As measured, CuGaS2 (I-42d) has a band gap of 2.53 eV (chalcopyrite, 298 K, direct). Calculations on chalcopyrite copper gallium sulfide with GW (G₀W₀@PBE) yield a calculated width of the largest electronic gap close to E$_F$ of 1.683 eV and a calculated HOMO-LUMO gap of 1.683 eV. With r2SCAN-L, we obtain for trigonal Ga$_{23}$GeSe$_{12}$S$_{12}$ (P31m) (remark: doubtful) a calculated width of the largest electronic gap close to E$_F$ of 0.554 eV. Experiment gives Bi2GeO5 (orthorhombic, Cmc21) an optical gap of 3.35 eV (powder, nanostructure, from absorption edge near 370 nm, nanosheet microflowers, UV-vis diffuse reflectance). Calculations on monoclinic Bi$_2$GeO$_5$ (Cm) with HISS yield a calculated width of the largest electronic gap close to E$_F$ of 3.570 eV and a calculated HOMO-LUMO gap of 3.570 eV. With DFT (PBEsol), we obtain for Mg$_\text{Zn}^{0}$ (site 1 of 4) in rhombohedral Zn$_4$CdMg$_2$O$_7$ (R3m) (42 atoms per supercell) a calculated width of the largest electronic gap close to E$_F$ of 0.697 eV and a calculated HOMO-LUMO gap of 0.697 eV.